DFT results

r2SCAN run on Y3ZnS2 in Immm finished: formation energy = -1.62 eV/atom
r2SCAN run on Cd2SnSiAs4 in I-4 finished: formation energy = -0.20 eV/atom
r2SCAN run on Gd2Ni2O5 in P4/mmm finished: formation energy = -2.36 eV/atom
HSE06+D3 run on In4Se in I4/m finished: formation energy = -0.14 eV/atom
r2SCAN run on cadmium tin phosphide chalcopyrite finished: formation energy = -0.18 eV/atom; vs expt.: formation enthalpy -89.8 kJ/mol
r2SCAN run on Hf2ZrGe2 in P4/mbm finished: formation energy = -0.79 eV/atom
r2SCAN run on CaRhSn2 in Cmcm finished: formation energy = -0.70 eV/atom
r2SCAN run on Bi2TeO6 in Cmce finished: formation energy = -1.25 eV/atom
r2SCAN run on Pd5Au3 in Cmmm finished: formation energy = -0.07 eV/atom
r2SCAN run on MgZr3Zn4 in I4/mmm finished: formation energy = -0.29 eV/atom
r²SCAN+rVV10 run on La3AgO in Cmcm finished: formation energy = -1.32 eV/atom
r2SCAN run on Ni7Cu in Fm-3m finished: formation energy = 0.03 eV/atom
r2SCAN run on YbB12 (ytterbium dodecaboride) in Fm-3m finished: formation energy = -0.23 eV/atom
r²SCAN+D4 run on rhombohedral Sb2Te3 in R-3m finished: formation energy = -0.13 eV/atom; vs expt.: formation enthalpy -56.5 kJ/mol (rhombohedral, 298 K)
r2SCAN run on Ti4ZnN2 in Cmcm finished: formation energy = -1.29 eV/atom
r2SCAN run on CuMgVO4 in Cmcm finished: formation energy = -2.28 eV/atom